DFT results

kesterite Ag2GeS4Zn (I-4), Zn-site Ga by the study of a defect (r2SCAN, against HSE06's band edges, with one trapped carrier's self-interaction removed) → defect's formation energy in mid-gap, under the growth that favours it 0.16 eV